Mo at the Σ3 (112)[1-10] symmetric tilt grain boundary in fcc Rh, one solute atom per 0.71 nm² by RPBE (remark: the same calculation in r2SCAN missed its lab check) -> segregation energy at the preferred site with respect to the substitutional position in bulk Rh (negative = exothermic) 0.05 eV